According to PBEsol, K$_{2}$BrF (space group No. 123) (remark: doubtful: the cell and its end members may not have kept one structure) has a mixing energy relative to KF and KBr in the Fm$\bar{3}$m structure of 163.3 meV/atom.